First-principles data

β-Si3N4(0001) with 6.0 F and 6.0 NH per nm², Al atom (in C2H6Al; bonded to 2 C, and to F of the surface) of reacted AlMe3 (split into C2H6AlF (with F from the slab, with no bond to the surface) and CH3 (on Si)), coverage = 0.67/nm2 / HSE06 ΔSCF on r²SCAN+rVV10 geometries (remark: not checked against measurements; other products may be lower) / core-level Al 2p3/2 binding-energy shift (relative to Al bonded to 3 C in gaseous AlMe3): 0.48 eV
bare α-Al2O3(0001), surface Al atom (bonded to 3 O, and to N of the adsorbate; 0.3 Å above the adsorbate-free surface's top heavy atom) beside intact adsorbed NH3, coverage 0.73 per nm² / HSE06 ΔSCF on r²SCAN+rVV10 geometries / core-level Al 2p3/2 binding-energy shift (relative to the substrate's own line): -0.21 eV